Simulation summary

MoZrSe₄, sheet / PBE / formation energy from the elements -0.9 eV atom⁻¹
CoPO₄ (cobalt(III) phosphate) (P3₁21) / r²SCAN (remark: doubtful: it includes the strain energy of another functional's geometry) / formation energy from the elements -1.8 eV atom⁻¹
rutile tungsten(IV) oxide (P4₂/mnm) / LDA (remark: doubtful: it includes the strain energy of another functional's geometry) / formation energy from the elements -2.3 eV atom⁻¹ [experiment: WO2 (P21/c): formation enthalpy -589.5 kJ/mol (298.15 K)]
Nb₂CN (P3m1) / PBEsol / formation energy from the elements -1.0 eV atom⁻¹
TaNb3O8 (Cmmm) / PBEsol (remark: doubtful: it includes the strain energy of another functional's geometry) / formation energy from the elements -2.6 eV atom⁻¹
NaAg₄Sb₂ (R3̄m) / r²SCAN / formation energy from the elements -0.1 eV atom⁻¹
PbCaZr₂O₆ (P4/mmm) / r2SCAN+rVV10 / formation energy from the elements -3.1 eV atom⁻¹
ordered In₀.₅Ga₀.₅O (P3m1) / SevenNet-0 (machine-learned potential) / formation energy from the elements -1.4 eV atom⁻¹
ordered ScTa₀.₅Nb₀.₅O₄ (P2) / MACE-MPA-0 (machine-learned potential) / formation energy from the elements -3.3 eV atom⁻¹
La2ScLuO6 (Pm) / r²SCAN (remark: doubtful: it includes the strain energy of another functional's geometry) / formation energy from the elements -3.8 eV atom⁻¹
Zr3NiSi4 (Pm) / SevenNet-0 (machine-learned potential) / formation energy from the elements -0.7 eV atom⁻¹
SrAl₄ (I4/mmm) / r2SCAN+D3(BJ) (remark: doubtful: it includes the strain energy of another functional's geometry) / formation energy from the elements -0.3 eV atom⁻¹
C3Si5 (Pm) / PBE / formation energy from the elements 0.3 eV atom⁻¹
CrTiVN3 (P-3m1) / PBEsol / formation energy from the elements -1.2 eV atom⁻¹
Hf₆C₅ (C2/m) / r²SCAN / formation energy from the elements -1.1 eV atom⁻¹
ordered Pb₂GeSe₂Te₀.₅S₀.₅ (Amm2) / MACE-MPA-0 (machine-learned potential) / formation energy from the elements -0.4 eV atom⁻¹
rutile titanium(IV) oxide / LDA (remark: doubtful: it includes the strain energy of another functional's geometry) / formation energy from the elements -3.4 eV atom⁻¹ [experiment: formation enthalpy -218 kcal/mol (rutile, 298 K)]
MoSiC₂ (P3m1) / PBEsol / formation energy from the elements 0.2 eV atom⁻¹
Cs₂Na₂VO₄ (C2/m) / PBE+U / formation energy from the elements -1.8 eV atom⁻¹
SbIn₃O₆ (R3) / PBE (remark: doubtful: it includes the strain energy of another functional's geometry) / formation energy from the elements -1.3 eV atom⁻¹
GeBiInSe₄ (I4̄m2) / PET-OMat-S (machine-learned potential) / formation energy from the elements -0.2 eV atom⁻¹
Zr3Mo3C2N4 (P3m1) / r²SCAN / formation energy from the elements -0.8 eV atom⁻¹
ordered SnSe₀.₅Te₀.₅ (R3̄m) / r²SCAN (remark: doubtful: it includes the strain energy of another functional's geometry) / formation energy from the elements -0.3 eV atom⁻¹
CuPt-ordered GaSb₀.₅As₀.₅ (R3m) / PBE / formation energy from the elements -0.2 eV atom⁻¹